Calculations on tetragonal (P42/nmc) ZrO2 with Y on 12.5% of the cation sites and compensating vacancies on 3.12% of the O sites, with the dopants clustered on neighbouring sites (stress-free, Zr28Y4O62 cell) with GGA-PBEsol (remark: the same calculation in r2SCAN+rVV10 missed its lab check) yield a mean static relative permittivity at constant strain of 47.0, a smallest eigenvalue of the static ε_r tensor at zero strain change of 22.8, an intermediate principal value of the clamped static dielectric tensor of 58.3 and a greatest principal value of the static relative permittivity tensor at zero strain change of 60.0.